Calculated properties

Task: estimate the rVV10 result for the fluorite-type neptunium dihydride(111) surface (5.9 Å thick film) (remark: not the ground state).
Answer: D(E) averaged from about 0.2 eV below to about 0.2 eV above EF 0.877 states/eV per atom, spin polarization near the Fermi level 88.20 % and maximum local spin moment 3.010 μB

Task: estimate the r2SCAN+rVV10 result for a neutral Bi vacancy in CuSnBiSe3 [P21/m] (24-atom cell, from the pure elements).
Answer: energy of formation 1.12 eV

Task: estimate the SOGGA result for YRhCd4 [#216].
Answer: Hill shear modulus 51.22 GPa, polycrystalline Young's modulus (Hill) 131.6 GPa, C11 168.6 GPa, C12 68.28 GPa, C44 51.94 GPa and largest normal-mode wavenumber at the simulation cell's Brillouin-zone center 275.7 cm^-1

Q: What does r2SCAN+rVV10 give for the MgTiAuAg(110) surface [#216] (9.1 Å thick film)?
A: The D(E) averaged from about 0.2 eV below to about 0.2 eV above EF is 0.746 states/eV per atom.

Task: estimate the N12-SX result for the (001) surface of KBr3 [P-1] (21.0 Å film).
Answer: ionization energy 6.80 eV

Task: estimate the HSE06 result for ordered Mg0.75Zn0.25CN2 [#166].
Answer: CBM effective mass 0.60 m0

Q: What does TASK give for the Zn3S2Te(11-20) surface [#156] (7.9 Å thick film)?
A: The ionization energy is 5.77 eV.

Q: What does HSE06 give for the (111) surface of Ca2RuH6 [Fm-3m] (12.3 Å film)?
A: The electron affinity is 0.86 eV.

Task: estimate the rVV10 result for YInSe3 [#156].
Answer: harmonic mean of the directional hole effective masses 0.481 m0, Hill shear modulus 15.74 GPa, polycrystalline Young's modulus (Hill) 41.28 GPa, C11 71.30 GPa and C12 28.18 GPa

Task: estimate the PBEsol result for the Au3Zn(11-20) surface [#187] (4.4 Å thick film).
Answer: surface energy 1.15 J m-2

Task: estimate the BEEF-vdW result for the (110) surface of FeCoNi3 [Cmcm] (13.8 Å film).
Answer: D(E) averaged from about 0.2 eV below to about 0.2 eV above EF 1.003 states/eV per atom, spin polarization near the Fermi level -71.45 % and maximum local spin moment 2.871 μB

Q: What does HSE06+D3 give for ordered SiS1.5Se0.5 [#8]?
A: The a is 11.75 Å, the unit cell dimension b is 5.606 Å, the lattice constant c is 5.618 Å and the cell angle beta (conventional cell) is 118.4 degrees.